First-principles data

With r2SCAN+rVV10, we obtain for Mg-doped wurtzite BeO with Mg on 41.7% of cation sites (0 GPa, one Be$_{28}$Mg$_{20}$O$_{48}$ quasirandom supercell, spatially uniform +P to −P switching through P6_3/mmc) a half of the polarisation reversal 2P_s along the c-axis of 93.7 μC/cm2, an average displacement of the anions with respect to the cations of 1.020 Å and an effective charge of an anion over its travel of -2.00 e.
Calculations on wz-ZnO with Al and compensating vacancies on 12.5% and 6.25% of the cation lattice sites, respectively (0 GPa, one Zn$_{39}$Al$_6$O$_{48}$ quasirandom supercell, spatially uniform +P to −P switching through P6_3/mmc) with DFT-r2SCAN yield a half of the polarisation reversal 2P_s along the c-axis of 82.9 μC/cm2.
Calculations on wurtzite AlN co-doped with B (8.33% of cation sites) and Y (8.33% of cation sites) (0 GPa, one Al$_{40}$B$_4$Y$_4$N$_{48}$ quasirandom supercell, spatially uniform +P to −P switching through P6_3/mmc) with DFT-r2SCAN yield a half of the polarisation reversal 2P_s along the c-axis of 130.9 μC/cm2.
With DFT (LDA), we obtain for O-doped wurtzite AlN with O on 6.25% of anion sites and charge-compensating vacancies on 2.08% of cation sites ((0001) film at -2% biaxial strain, Al47N45O3 cell, uniform polarization reversal through the layered hexagonal structure) a half of the polarisation reversal 2P_s along the c-axis of 142.0 μC/cm2.
Calculations on Zn-doped wurtzite BeO with Zn on 41.7% of cation sites (0 GPa, one Be$_{28}$Zn$_{20}$O$_{48}$ quasirandom supercell, spatially uniform +P to −P switching through P6_3/mmc) with DFT-r2SCAN yield a half of the polarisation reversal 2P_s along the c-axis of 105.7 μC/cm2.